Computed values

Mg replacing Ca (Mg_Ca) in calcium fluoride in Fm-3m was studied in r2SCAN meta-GGA (remark: this charge state isn't settled), where its nearest-neighbor Mg-F distance (charge state +1) equals 2.05 angstrom and its magnesium displacement from the lattice site in the +1 charge state equals 0.31 angstrom.